Relaxed structures from a DFT study of an O vacancy near the interface of amorphous Al2O3 on bixbyite In2O3(001)

They can include metastable forms and reference structures, such as a clean host or a free molecule. Learned potentials proposed many of the starting structures, and made any amorphous part.

A periodic cell (Al44In48O137, charge +2), relaxed in r2SCAN:
229
Lattice="10.1571 0 0 0 10.1571 0 0 0 26.5713" pbc="T T T"
O 6.59 4.027 0.111
O 1.943 4.501 0.192
O 3.856 9.374 0.277
In 2.627 7.714 0.939
In 0.088 4.927 1.029
In 7.881 2.659 1.146
In 0.193 9.789 1.062
In 5.249 0.503 1.225
In 2.713 2.775 1.164
In 5.309 5.367 1.214
In 7.585 7.707 1.151
O 9.303 1.2 2.086
O 1.181 6.401 2.114
O 6.287 9.056 2.119
O 4.2 3.966 2.212
O 3.979 6.737 2.295
O 1.704 9.118 2.393
O 3.644 1.291 2.498
O 8.76 4.11 2.477
O 6.759 6.282 2.509
O 9.059 8.618 2.456
O 6.487 1.689 2.606
O 1.379 3.59 2.631
In 7.81 0.086 3.309
In 2.644 5.197 3.284
In 0.471 7.719 3.632
In 5.498 7.704 3.639
In 4.91 2.628 3.734
In 9.986 2.646 3.654
In 2.656 0.116 3.952
In 7.787 5.187 4.034
O 3.997 8.682 4.726
O 8.742 1.233 4.849
O 1.349 1.669 4.806
O 6.438 3.637 4.811
O 9.103 6.769 4.787
O 6.784 9.147 4.833
O 3.652 4.104 4.882
O 1.726 6.313 4.86
O 4.092 1.293 5.246
O 9.209 3.994 5.247
O 6.317 6.401 5.223
O 1.248 9.073 5.186
In 0.155 0.461 6.183
In 2.688 2.671 6.183
In 7.782 2.66 6.195
In 5.22 4.858 6.2
In 0.158 5.547 6.195
In 2.668 7.742 6.18
In 7.757 7.74 6.173
In 5.23 9.927 6.164
O 6.337 1.326 7.148
O 9.189 9.085 7.149
O 1.273 4.015 7.19
O 4.102 6.401 7.167
O 8.734 6.328 7.543
O 3.653 9.167 7.511
O 1.725 1.252 7.553
O 9.124 1.7 7.62
O 4.031 3.623 7.646
O 6.804 4.093 7.557
O 1.348 6.777 7.637
O 6.428 8.712 7.603
In 7.765 0.135 8.342
In 2.697 5.202 8.388
In 0.513 2.668 8.717
In 5.591 2.681 8.729
In 4.888 7.743 8.686
In 9.951 7.754 8.717
In 2.702 0.155 9.052
In 7.766 5.22 9.072
O 1.328 8.763 9.824
O 6.833 1.271 9.891
O 4.038 1.732 9.921
O 9.132 3.628 9.865
O 3.681 6.313 9.937
O 6.411 6.788 9.85
O 8.723 9.2 9.913
O 1.75 4.087 9.969
O 1.266 1.363 10.341
O 6.376 4.028 10.341
O 9.178 6.411 10.324
O 4.131 9.127 10.252
In 5.258 0.505 11.219
In 0.159 4.841 11.23
In 2.712 7.799 11.155
In 7.712 7.78 11.23
In 0.102 10.009 11.228
In 2.7 2.677 11.326
In 7.83 2.666 11.253
In 5.256 5.566 11.284
O 1.307 6.389 12.122
O 6.31 9.146 12.208
O 4.148 4.038 12.342
O 9.215 1.342 12.428
O 1.731 9.206 12.543
O 6.484 1.735 12.569
O 9.054 8.725 12.611
O 8.835 4.117 12.682
O 6.783 6.381 12.667
O 3.99 6.881 12.654
O 3.631 1.296 12.793
O 1.395 3.65 12.78
In 2.694 5.298 13.393
In 7.705 0.13 13.543
In 0.462 7.737 13.473
In 4.99 2.608 13.758
In 5.402 7.909 13.761
In 10.055 2.694 13.923
In 7.79 5.209 14.118
In 2.51 0.104 14.205
O 6.382 3.802 14.833
O 6.938 8.864 14.849
O 4.175 9.245 14.922
O 1.57 6.509 14.967
O 1.086 1.399 15.096
O 6.03 1.344 15.188
O 3.637 4.798 15.171
O 8.95 6.855 15.206
O 0.719 8.983 15.179
O 8.672 0.965 15.352
O 6.146 6.348 15.404
O 8.881 3.648 15.5
Al 7.439 2.324 15.792
Al 7.406 7.552 15.816
Al 5.255 4.859 15.873
Al 4.841 0.344 16.017
Al 10.142 0.187 16.134
O 3.434 1.414 16.143
Al 0.341 7.409 16.137
O 1.311 3.843 16.212
Al 2.264 5.417 16.339
Al 1.928 2.194 16.685
Al 9.849 4.532 16.861
O 5.277 3.824 17.218
O 0.614 6.036 17.22
O 9.964 8.606 17.368
O 8.09 5.058 17.5
O 7.157 7.792 17.506
O 5.561 10.034 17.543
O 0.747 1.036 17.559
O 7.442 2.13 17.571
O 3.393 5.958 17.553
O 2.477 2.953 18.39
Al 4.242 3.315 18.446
Al 8.045 3.522 18.507
O 9.853 3.713 18.479
Al 7.595 6.394 18.477
Al 5.833 8.53 18.527
Al 6.543 0.956 18.673
Al 10.057 8.137 19.047
Al 4.125 6.279 19.078
O 4.122 8.141 19.058
O 6 6.488 19.239
Al 0.778 0.815 19.334
O 5.039 1.922 19.339
Al 1.183 3.625 19.496
O 8.81 7.002 19.645
O 6.795 9.518 19.602
O 4.305 4.551 19.692
O 2.516 0.381 19.774
O 6.968 3.995 19.762
O 9.739 9.711 19.794
O 1.436 7.744 20.014
Al 2.864 8.846 20.036
O 7.687 1.525 20.056
O 0.4 2.217 20.325
O 1.827 4.937 20.526
Al 3.932 1.341 20.643
Al 5.938 5.238 20.619
Al 8.147 9.975 20.752
Al 6.496 2.613 20.937
O 4.226 6.317 21.141
Al 1.353 6.439 21.345
O 3.007 2.613 21.42
Al 8.408 6.873 21.426
Al 3.601 4.391 21.485
O 5.444 1.231 21.706
Al 9.334 2.342 21.689
O 3.58 9.201 21.68
O 5.421 3.94 21.803
O 7.148 5.781 21.78
O 7.773 8.48 21.852
O 9.904 6.168 22.022
O 9.082 0.623 22.114
O 7.777 3.019 22.112
Al 3.958 7.526 22.373
O 0.239 3.451 22.599
O 2.245 7.232 22.674
O 1.478 0.926 22.866
Al 1.92 2.847 22.931
Al 6.872 4.212 23.14
O 2.845 4.475 23.114
Al 2.884 10.071 23.111
Al 10.139 0.067 23.416
Al 9.918 4.98 23.431
Al 6.874 8.322 23.427
Al 5.667 1.181 23.471
O 5.179 7.724 23.584
O 0.062 8.539 23.91
O 4.037 0.855 24.023
O 6.832 10.039 24.012
O 6.112 2.716 24.153
O 8.384 4.666 24.163
O 6.069 5.367 24.197
O 7.915 7.344 24.422
O 0.841 5.839 24.533
Al 1.68 7.596 24.483
O 2.491 9.225 24.544
O 1.706 2.984 24.694
O 9.478 1.021 24.799
Al 2.427 4.785 25.045
Al 4.835 6.312 24.993
Al 7.46 5.75 25.304
O 3.111 6.713 25.269
Al 7.898 0.355 25.394
Al 9.409 7.758 25.392
Al 0.462 2.178 25.622
O 4.215 4.578 25.642
Al 3.188 0.377 25.697
Al 5.336 3.2 25.661
O 6.038 6.737 26.315
O 0.87 8.027 26.272
O 8.579 9.131 26.302
O 4.217 1.91 26.38
O 1.576 1.048 26.526
O 6.898 1.197 26.502
O 8.786 6.322 26.529
O 9.581 3.176 26.562

A periodic cell (Al44In48O137, charge +2), relaxed in r2SCAN:
229
Lattice="10.1571 0 0 0 10.1571 0 0 0 26.5713" pbc="T T T"
O 6.615 4.049 0.075
O 1.946 4.514 0.213
O 3.858 9.383 0.285
In 2.631 7.715 0.942
In 0.085 4.938 1.037
In 7.879 2.668 1.145
In 0.191 9.785 1.068
In 5.253 0.51 1.228
In 2.721 2.781 1.171
In 5.307 5.363 1.207
In 7.579 7.704 1.154
O 9.299 1.202 2.081
O 1.182 6.405 2.121
O 6.287 9.059 2.122
O 4.211 3.966 2.217
O 3.981 6.735 2.297
O 1.706 9.117 2.396
O 3.648 1.292 2.503
O 8.76 4.111 2.48
O 6.757 6.276 2.509
O 9.058 8.616 2.458
O 6.492 1.694 2.603
O 1.383 3.59 2.64
In 7.811 0.085 3.309
In 2.649 5.198 3.288
In 0.473 7.719 3.638
In 5.5 7.699 3.641
In 4.915 2.625 3.74
In 9.989 2.643 3.656
In 2.661 0.112 3.954
In 7.787 5.183 4.038
O 4 8.678 4.729
O 8.746 1.228 4.848
O 1.351 1.663 4.805
O 6.443 3.63 4.816
O 9.106 6.763 4.788
O 6.788 9.142 4.834
O 3.656 4.101 4.884
O 1.729 6.309 4.863
O 4.098 1.287 5.248
O 9.211 3.988 5.249
O 6.32 6.396 5.224
O 1.254 9.067 5.189
In 0.16 0.454 6.184
In 2.691 2.665 6.183
In 7.787 2.653 6.199
In 5.225 4.851 6.204
In 0.162 5.54 6.197
In 2.673 7.735 6.184
In 7.761 7.734 6.175
In 5.234 9.921 6.167
O 6.343 1.317 7.153
O 1.278 4.007 7.189
O 4.107 6.393 7.168
O 9.195 9.076 7.15
O 8.738 6.32 7.543
O 3.661 9.158 7.514
O 1.733 1.243 7.551
O 9.129 1.688 7.621
O 4.035 3.612 7.646
O 6.806 4.084 7.56
O 1.353 6.767 7.639
O 6.433 8.703 7.605
In 7.771 0.124 8.346
In 2.704 5.192 8.389
In 0.522 2.657 8.716
In 5.593 2.671 8.732
In 4.897 7.731 8.689
In 9.957 7.744 8.718
In 2.711 0.148 9.052
In 7.771 5.21 9.072
O 1.339 8.752 9.82
O 6.832 1.254 9.895
O 4.046 1.722 9.929
O 9.137 3.62 9.851
O 3.692 6.301 9.936
O 6.419 6.777 9.857
O 8.729 9.184 9.916
O 1.76 4.072 9.966
O 1.279 1.352 10.335
O 6.377 4.016 10.343
O 9.183 6.4 10.322
O 4.143 9.117 10.252
In 5.261 0.49 11.23
In 7.833 2.651 11.243
In 0.17 4.829 11.22
In 2.727 7.79 11.155
In 7.725 7.763 11.237
In 0.118 9.993 11.221
In 2.706 2.665 11.332
In 5.26 5.555 11.291
O 1.324 6.378 12.097
O 6.318 9.126 12.22
O 9.219 1.323 12.389
O 4.154 4.025 12.357
O 1.746 9.201 12.543
O 6.493 1.72 12.583
O 9.074 8.711 12.617
O 8.835 4.097 12.651
O 6.787 6.369 12.677
O 4.005 6.872 12.656
O 3.634 1.278 12.803
O 1.4 3.641 12.774
In 2.696 5.293 13.399
In 7.713 0.103 13.52
In 0.494 7.723 13.468
In 4.991 2.589 13.763
In 5.415 7.888 13.785
In 10.052 2.666 13.891
In 7.815 5.191 14.099
In 2.52 0.083 14.232
O 6.384 3.804 14.83
O 1.554 6.495 14.928
O 6.944 8.876 14.889
O 4.19 9.219 14.935
O 1.082 1.401 15.09
O 8.955 6.847 15.107
O 5.997 1.354 15.231
O 3.637 4.839 15.196
O 0.819 8.98 15.21
O 8.666 1.009 15.265
O 6.158 6.365 15.434
O 8.9 3.642 15.452
Al 7.434 2.341 15.749
Al 7.461 7.543 15.806
Al 5.264 4.87 15.868
Al 4.839 0.306 16.045
Al 10.1 0.188 16.087
Al 0.264 7.455 16.121
O 3.415 1.355 16.179
O 1.317 3.841 16.244
Al 2.219 5.449 16.335
Al 1.918 2.172 16.698
Al 9.843 4.524 16.84
O 9.522 8.793 17.077
O 5.271 3.862 17.233
O 0.526 6.073 17.151
O 8.068 4.948 17.413
O 0.726 1 17.548
O 7.459 2.09 17.539
O 7.289 7.651 17.544
O 3.258 5.984 17.613
O 5.592 9.945 17.566
O 2.47 2.927 18.413
Al 4.208 3.404 18.456
Al 8.066 3.466 18.483
O 9.856 3.708 18.481
Al 7.477 6.101 18.547
Al 5.846 8.36 18.531
Al 6.532 0.944 18.606
Al 8.725 8.54 18.623
O 4.184 8.233 19.093
Al 3.634 6.405 19.246
O 5.938 6.565 19.245
Al 0.744 0.734 19.316
O 5.032 1.96 19.319
O 7.163 9.37 19.337
Al 1.17 3.574 19.514
O 8.661 6.993 19.58
O 6.984 4.125 19.679
O 4.213 4.631 19.713
O 9.658 9.659 19.717
O 2.482 0.375 19.815
O 7.571 1.48 20.037
O 2.03 7.379 20.031
Al 2.923 8.869 20.084
O 0.36 2.159 20.316
Al 3.916 1.365 20.63
O 1.802 4.828 20.614
Al 5.821 5.351 20.619
Al 8.18 10.021 20.815
Al 6.467 2.66 20.891
O 4.256 6.298 21.262
Al 1.39 6.4 21.368
Al 8.391 6.889 21.361
O 3.01 2.594 21.469
Al 3.586 4.373 21.52
O 5.442 1.224 21.677
Al 9.373 2.375 21.727
O 3.596 9.22 21.738
O 5.422 3.941 21.753
O 7.117 5.811 21.766
O 7.729 8.512 21.826
O 7.792 3.062 22.027
O 9.894 6.196 21.989
O 9.101 0.653 22.134
Al 3.923 7.539 22.437
O 0.257 3.472 22.63
O 2.219 7.227 22.744
O 1.47 0.944 22.897
Al 1.931 2.851 22.976
Al 6.874 4.256 23.087
Al 2.884 10.097 23.137
O 2.863 4.466 23.16
Al 9.908 5.021 23.422
Al 6.863 8.318 23.433
Al 10.147 0.078 23.453
Al 5.665 1.187 23.451
O 5.166 7.742 23.63
O 0.045 8.552 23.926
O 4.044 0.874 24.037
O 6.836 10.048 23.999
O 6.119 2.729 24.112
O 8.373 4.675 24.133
O 6.052 5.367 24.187
O 7.906 7.338 24.42
Al 1.67 7.608 24.512
O 0.826 5.844 24.55
O 2.478 9.248 24.566
O 1.713 2.983 24.731
O 9.472 1.034 24.819
Al 4.834 6.325 25.001
Al 2.426 4.792 25.07
Al 7.447 5.728 25.31
O 3.105 6.724 25.306
Al 7.887 0.358 25.396
Al 9.391 7.756 25.397
Al 0.46 2.185 25.648
Al 5.351 3.211 25.635
Al 3.191 0.394 25.714
O 4.221 4.588 25.663
O 6.038 6.739 26.319
O 0.856 8.031 26.282
O 8.562 9.133 26.304
O 4.224 1.926 26.383
O 1.575 1.054 26.547
O 6.888 1.217 26.491
O 8.779 6.32 26.529
O 9.576 3.194 26.567

A periodic cell (Al44In48O137, charge +2), relaxed in r2SCAN:
229
Lattice="10.1571 0 0 0 10.1571 0 0 0 26.5713" pbc="T T T"
O 9.521 3.224 0.024
O 8.804 6.321 0.028
O 6.442 3.992 0.134
O 1.899 4.436 0.239
O 3.841 9.482 0.294
In 2.676 7.79 0.982
In 0.184 9.835 1.049
In 7.829 2.66 1.139
In 0.062 4.925 1.141
In 7.593 7.756 1.148
In 5.266 0.552 1.222
In 2.687 2.754 1.221
In 5.387 5.401 1.351
O 9.302 1.227 2.082
O 1.209 6.436 2.119
O 6.286 9.087 2.127
O 4.171 4.005 2.219
O 4.008 6.781 2.348
O 1.703 9.184 2.393
O 3.644 1.319 2.517
O 8.704 4.106 2.505
O 9.068 8.653 2.453
O 6.477 1.714 2.613
O 6.815 6.344 2.561
O 1.348 3.627 2.668
In 7.812 0.105 3.323
In 2.648 5.231 3.321
In 0.473 7.755 3.644
In 9.964 2.658 3.689
In 5.519 7.754 3.688
In 4.904 2.658 3.76
In 2.656 0.146 3.989
In 7.794 5.213 4.092
O 1.345 1.693 4.826
O 6.434 3.66 4.823
O 9.11 6.803 4.804
O 3.996 8.719 4.758
O 8.735 1.253 4.86
O 3.653 4.127 4.9
O 1.724 6.348 4.874
O 6.789 9.178 4.856
O 1.246 9.097 5.197
O 4.093 1.32 5.265
O 9.209 4.016 5.273
O 6.319 6.428 5.254
In 0.152 0.479 6.214
In 2.685 2.693 6.219
In 7.773 2.678 6.226
In 5.217 4.883 6.237
In 0.163 5.576 6.224
In 2.67 7.766 6.211
In 7.76 7.769 6.213
In 5.227 9.956 6.207
O 6.337 1.347 7.182
O 1.276 4.039 7.202
O 4.1 6.428 7.196
O 9.192 9.104 7.182
O 3.646 9.188 7.545
O 1.723 1.262 7.573
O 9.117 1.709 7.633
O 6.8 4.112 7.555
O 8.741 6.351 7.555
O 6.417 8.738 7.627
O 4.028 3.647 7.67
O 1.346 6.81 7.656
In 7.762 0.149 8.394
In 2.694 5.232 8.425
In 0.508 2.682 8.738
In 4.873 7.778 8.741
In 5.582 2.694 8.765
In 9.959 7.774 8.761
In 2.69 0.15 9.092
In 7.777 5.233 9.076
O 9.131 3.646 9.846
O 6.809 1.266 9.94
O 4.036 1.709 9.918
O 6.426 6.821 9.85
O 1.337 8.751 9.912
O 8.732 9.204 9.944
O 1.734 4.103 9.972
O 3.65 6.367 9.968
O 1.261 1.342 10.349
O 6.396 4.052 10.306
O 9.187 6.423 10.334
O 4.109 9.144 10.324
In 0.157 4.858 11.247
In 5.229 0.526 11.309
In 2.693 2.647 11.308
In 7.814 2.687 11.256
In 5.274 5.597 11.258
In 2.707 7.822 11.284
In 7.739 7.785 11.27
In 0.127 9.985 11.299
O 4.158 4.011 12.12
O 1.248 6.425 12.257
O 6.309 9.131 12.251
O 9.202 1.347 12.379
O 6.457 1.812 12.637
O 8.813 4.087 12.62
O 1.388 3.61 12.736
O 6.803 6.354 12.653
O 4.047 6.878 12.692
O 9.1 8.754 12.661
O 1.695 9.17 12.737
O 3.654 1.303 12.847
In 2.735 5.24 13.252
In 7.695 0.126 13.459
In 0.426 7.72 13.744
In 4.945 2.768 13.81
In 10.039 2.692 13.902
In 5.541 7.787 13.887
In 7.983 5.305 14.092
In 2.647 0.072 14.296
O 3.891 4.372 14.74
O 9.017 6.945 14.889
O 6.973 8.977 14.94
O 6.704 3.701 15.009
O 4.215 9.048 15.036
O 1.112 1.365 15.114
O 1.943 6.183 15.085
O 8.726 1.18 15.179
O 5.855 1.298 15.192
O 9.366 4.118 15.359
O 6.4 6.423 15.461
O 1.214 8.841 15.605
Al 7.305 2.123 15.693
Al 7.861 7.867 15.927
Al 4.889 0.147 16.1
Al 10.143 0.149 16.09
Al 6.125 4.871 16.236
Al 3.038 4.988 16.159
O 3.446 1.19 16.282
Al 1.569 7.258 16.418
O 1.645 3.881 16.475
Al 1.989 2.056 16.74
Al 0.036 4.761 16.761
O 9.107 9.037 16.814
O 4.639 4.34 17.057
O 0.142 6.596 17.308
O 7.294 2.131 17.442
O 7.513 4.85 17.385
O 2.805 6.352 17.425
O 0.772 0.924 17.546
O 5.684 9.897 17.643
O 7.435 7.558 17.701
O 9.782 3.897 18.323
Al 9.29 7.935 18.269
O 2.541 2.785 18.493
Al 8.017 3.401 18.496
Al 4.188 3.46 18.48
Al 6.63 0.938 18.646
Al 7.448 6.005 18.742
Al 5.96 8.372 18.736
O 4.168 8.064 19.051
Al 3.123 6.331 19.19
Al 0.803 0.576 19.271
O 5.112 2.11 19.277
Al 1.105 3.54 19.349
O 9.794 9.328 19.509
O 4.193 4.838 19.578
O 8.854 6.734 19.636
O 6.998 4.335 19.696
O 6.192 6.806 19.653
O 6.981 9.618 19.668
O 2.561 0.302 19.829
O 7.795 1.958 19.796
O 0.342 2.074 20.082
O 1.789 5 20.096
O 2.025 7.412 20.228
Al 3.066 8.81 20.161
Al 3.912 1.424 20.531
Al 8.405 9.517 20.729
Al 6.411 2.758 20.821
Al 5.835 5.507 20.803
Al 9.129 2.25 21.346
O 2.975 2.657 21.359
Al 3.597 4.411 21.375
Al 8.553 6.612 21.415
O 4.263 6.234 21.485
O 5.421 1.276 21.568
Al 1.555 6.195 21.601
O 5.327 3.953 21.663
O 3.707 9.213 21.796
O 9.145 0.504 21.876
O 7.216 5.648 21.95
O 7.914 8.239 21.867
O 7.649 2.895 22.076
O 10.033 6.038 22.123
O 0.03 3.365 22.257
Al 3.962 7.566 22.543
O 2.312 4.72 22.585
Al 1.687 2.898 22.672
O 1.48 1.001 22.861
O 2.274 7.323 22.88
Al 2.917 0.004 23.115
Al 7.01 4.168 23.193
Al 5.724 1.194 23.345
Al 10.117 0.133 23.362
Al 6.957 8.232 23.432
Al 10.085 4.802 23.516
O 5.253 7.671 23.698
O 0.065 8.644 23.944
O 6.888 10.01 23.898
O 4.096 0.942 23.984
O 6.146 2.698 24.122
O 8.498 4.576 24.225
O 6.149 5.268 24.303
O 1.284 3.385 24.423
O 7.966 7.287 24.474
Al 1.704 7.745 24.567
O 2.531 9.346 24.572
O 9.418 1.115 24.7
O 0.786 5.993 24.661
Al 4.859 6.275 25.007
O 4.021 4.542 25.205
Al 2.275 4.995 25.21
Al 7.893 0.348 25.342
Al 7.542 5.708 25.344
Al 9.462 7.731 25.398
Al 0.372 2.313 25.543
Al 5.245 3.279 25.533
O 3.122 6.792 25.455
Al 3.224 0.488 25.685
O 0.89 8.137 26.312
O 8.593 9.139 26.265
O 1.579 1.233 26.38
O 4.201 1.996 26.362
O 6.026 6.689 26.364
O 6.914 1.152 26.494

A periodic cell (Al44In48O137, charge +1, net moment 1 μB), relaxed in r2SCAN:
229
Lattice="10.1571 0 0 0 10.1571 0 0 0 26.5713" pbc="T T T"
O 6.621 4.031 0.107
O 1.965 4.492 0.193
O 3.882 9.369 0.279
In 0.116 4.921 1.045
In 2.65 7.713 0.954
In 0.217 9.787 1.073
In 5.273 0.499 1.235
In 7.906 2.657 1.154
In 2.74 2.772 1.175
In 5.34 5.365 1.228
In 7.614 7.703 1.163
O 9.327 1.199 2.085
O 1.209 6.401 2.117
O 6.313 9.053 2.121
O 4.23 3.96 2.212
O 4.006 6.733 2.297
O 1.731 9.117 2.394
O 3.668 1.288 2.5
O 8.784 4.109 2.479
O 6.788 6.279 2.513
O 9.088 8.617 2.458
O 6.512 1.687 2.605
O 1.4 3.593 2.631
In 7.836 0.084 3.32
In 2.673 5.195 3.298
In 0.498 7.716 3.645
In 4.938 2.625 3.745
In 10.013 2.644 3.667
In 5.526 7.702 3.653
In 2.684 0.114 3.963
In 7.813 5.183 4.046
O 4.019 8.68 4.726
O 8.77 1.232 4.85
O 1.377 1.667 4.805
O 6.467 3.633 4.813
O 9.128 6.766 4.787
O 6.809 9.143 4.835
O 3.681 4.1 4.882
O 1.75 6.311 4.862
O 4.12 1.289 5.246
O 9.238 3.991 5.248
O 6.344 6.397 5.224
O 1.274 9.07 5.186
In 0.184 0.457 6.195
In 2.715 2.667 6.194
In 7.809 2.658 6.207
In 5.248 4.856 6.213
In 0.184 5.543 6.208
In 2.695 7.74 6.192
In 7.784 7.736 6.185
In 5.256 9.926 6.177
O 6.364 1.324 7.154
O 1.301 4.01 7.194
O 4.128 6.399 7.17
O 9.217 9.079 7.153
O 8.761 6.322 7.546
O 3.68 9.166 7.513
O 1.753 1.247 7.554
O 9.152 1.696 7.622
O 4.058 3.619 7.647
O 6.831 4.091 7.561
O 1.376 6.773 7.641
O 6.454 8.708 7.605
In 7.793 0.131 8.352
In 2.725 5.198 8.4
In 0.541 2.664 8.728
In 5.617 2.679 8.742
In 4.918 7.738 8.696
In 9.979 7.749 8.728
In 2.73 0.153 9.061
In 7.795 5.215 9.082
O 1.357 8.76 9.829
O 6.861 1.265 9.899
O 4.066 1.73 9.93
O 9.16 3.626 9.869
O 3.712 6.306 9.946
O 6.441 6.782 9.856
O 8.749 9.194 9.92
O 1.778 4.084 9.98
O 1.296 1.362 10.346
O 9.207 6.41 10.333
O 4.161 9.12 10.255
O 6.404 4.02 10.352
In 5.286 0.497 11.226
In 0.189 4.839 11.241
In 2.739 7.791 11.16
In 7.737 7.776 11.24
In 0.128 10.008 11.231
In 2.73 2.675 11.339
In 7.864 2.659 11.261
In 5.284 5.561 11.296
O 1.341 6.38 12.139
O 6.333 9.141 12.222
O 9.253 1.336 12.447
O 4.183 4.035 12.368
O 1.751 9.197 12.548
O 6.524 1.724 12.584
O 9.073 8.724 12.624
O 8.868 4.107 12.695
O 6.805 6.383 12.683
O 4.013 6.883 12.674
O 3.664 1.287 12.806
O 1.433 3.646 12.804
In 2.726 5.295 13.414
In 0.48 7.727 13.476
In 7.741 0.121 13.55
In 5.033 2.601 13.761
In 5.417 7.921 13.774
In 10.09 2.688 13.934
In 7.827 5.215 14.117
In 2.529 0.095 14.195
O 6.421 3.804 14.851
O 6.953 8.876 14.869
O 1.591 6.515 14.997
O 4.189 9.265 14.956
O 1.135 1.401 15.127
O 6.06 1.353 15.213
O 3.664 4.826 15.21
O 8.968 6.863 15.234
O 0.738 8.987 15.184
O 8.708 0.962 15.374
O 6.164 6.357 15.421
O 8.918 3.641 15.527
Al 7.48 2.322 15.802
Al 7.423 7.557 15.825
Al 5.297 4.859 15.873
Al 4.862 0.365 16.04
Al 0.022 0.19 16.147
Al 0.36 7.416 16.145
O 3.487 1.458 16.223
O 1.342 3.855 16.251
Al 2.287 5.432 16.363
Al 1.958 2.202 16.708
Al 9.875 4.538 16.877
O 0.617 6.051 17.247
O 5.315 3.873 17.254
O 10.001 8.62 17.382
O 8.109 5.062 17.514
O 7.179 7.797 17.519
O 0.772 1.043 17.581
O 7.466 2.132 17.587
O 3.371 5.974 17.61
O 5.589 10.039 17.562
O 2.501 2.955 18.424
Al 4.266 3.319 18.449
Al 8.064 3.532 18.51
O 9.871 3.721 18.501
Al 7.618 6.4 18.485
Al 5.858 8.537 18.536
Al 6.574 0.956 18.684
Al 4.151 6.28 19.104
O 4.158 8.145 19.08
Al 10.089 8.13 19.053
Al 0.804 0.813 19.348
O 6.027 6.483 19.257
O 5.071 1.929 19.352
Al 1.203 3.627 19.51
O 6.824 9.515 19.616
O 4.333 4.546 19.711
O 8.835 7.003 19.656
O 2.544 0.379 19.791
O 6.997 3.984 19.78
O 9.77 9.703 19.812
O 1.465 7.742 20.029
Al 2.891 8.844 20.049
O 7.716 1.516 20.077
O 0.424 2.214 20.339
O 1.85 4.932 20.548
Al 3.954 1.346 20.646
Al 5.966 5.227 20.627
Al 8.176 9.967 20.762
Al 6.518 2.606 20.947
O 4.245 6.316 21.155
O 3.031 2.61 21.435
Al 1.377 6.437 21.358
Al 8.431 6.868 21.433
Al 3.624 4.389 21.495
O 5.463 1.226 21.715
Al 9.352 2.335 21.694
O 3.603 9.193 21.695
O 5.445 3.936 21.817
O 7.173 5.775 21.789
O 7.799 8.474 21.864
O 9.926 6.164 22.031
O 9.107 0.617 22.127
O 7.797 3.01 22.127
Al 3.978 7.522 22.389
O 0.258 3.446 22.607
O 2.265 7.227 22.687
O 1.502 0.922 22.873
Al 1.94 2.844 22.937
Al 6.893 4.206 23.149
O 2.868 4.472 23.123
Al 2.907 10.068 23.119
Al 0.007 0.062 23.426
Al 9.938 4.975 23.44
Al 6.899 8.315 23.437
Al 5.69 1.176 23.479
O 5.204 7.721 23.593
O 0.084 8.535 23.916
O 4.061 0.849 24.031
O 6.857 10.035 24.019
O 6.134 2.711 24.161
O 8.405 4.66 24.171
O 6.092 5.364 24.202
O 7.939 7.335 24.429
O 0.862 5.833 24.539
Al 1.702 7.591 24.495
O 2.514 9.221 24.551
O 1.73 2.977 24.698
O 9.503 1.019 24.807
Al 4.858 6.303 25.003
Al 2.451 4.78 25.05
Al 7.481 5.739 25.319
O 3.135 6.705 25.268
Al 7.923 0.352 25.401
Al 9.431 7.752 25.4
Al 0.487 2.175 25.631
O 4.239 4.571 25.645
Al 3.212 0.374 25.705
Al 5.362 3.195 25.67
O 6.061 6.732 26.321
O 0.895 8.019 26.273
O 8.602 9.127 26.304
O 4.242 1.906 26.384
O 1.602 1.043 26.528
O 6.92 1.2 26.501
O 8.81 6.318 26.536
O 9.604 3.176 26.563
